DFT results

Calculations on the (110) surface of NbW3 (space group Fm-3m) (4.5 Å film) with WC yield a work function of 4.25 eV.